- KBa2O6I (R-3): r2SCAN meta-GGA (remark: doubtful) hole mass (harmonic mean over directions) 2.610 m_e
- Zr2Co2Au (Immm): DFT (PBEsol) net moment 0.00 μB per atom
- titanium cobalt nickel germanide (TiCoNi2Ge2) (P4mm): DFT-LDA density of states within about 0.2 eV of the Fermi level 1.226 states/eV per atom, spin polarisation near the Fermi level -20.14 %, largest spin moment on one atom 0.783 μB
- Ga3PBiSb (P3m1): PBEsol+D3(BJ) density of states within about 0.2 eV of the Fermi level 0.095 states/eV per atom
- ordered Tl2Cd0.5Hg0.5SiSe4 (P-42m): MVS (remark: doubtful) extinction coefficient at 589 nm 0.057
- ordered GaSe0.75S0.25 (P6_3mc), uniaxial strain ∥ [1-100]: +2.4%: M06-2X computed band gap 3.93 eV
- Cs2NbCl4I2 (I4/mmm): HISS+SOC computed band gap 0.00 eV
- ZrPt4S4Se6 (P3m1): GFN1-xTB (tight binding) computed band gap 0.00 eV
- Cu3Fe7Ni2Pd2 (P4mm): SevenNet-0 (machine-learned potential) (remark: without LO-TO splitting) top optical phonon 305 cm⁻¹
- Ta3Nb5N8 (P-6m2), P-6m2 order with 6% unlike pairs: DFT (PBEsol) computed band gap 0.00 eV
- ZrNbSi2As2 (P4mm): MS-PBEl volume 17.0 Å³ per atom
- hafnium aluminum germanide (HfAlGe) (Cmcm): vdW-DF-cx (remark: doubtful: it includes the strain energy of another functional's geometry) energy of formation -0.47 eV per atom
- Ti2CoCuAl4 intermetallic (R-3m): EAM (force field) elastic constant C11 75.69 GPa, elastic constant C12 47.64 GPa, elastic constant C13 28.26 GPa, elastic constant C33 92.61 GPa, elastic constant C44 -7.29 GPa
- Pt9LiAg2 intermetallic (P-3m1), +0.8% (0001) biaxial strain: SevenNet-0 (machine-learned potential) volume 15.8 Å³ per atom
- hafnium niobium platinum sulfide (HfNbPtS6) (P3m1), +2% strain along the [11-20] axis, no transverse cell relaxation: r²SCAN+D3(BJ) reflectance at 589 nm 36.03 %, refractive index at 589 nm 3.692, extinction coefficient at 589 nm 1.034, refractive index at 193 nm 2.143, extinction coefficient at 193 nm 1.815
- yttrium carbide (Y3C2) (R-3m), +1.6% (11-20) biaxial strain: DFT (PBEsol) computed band gap 0.00 eV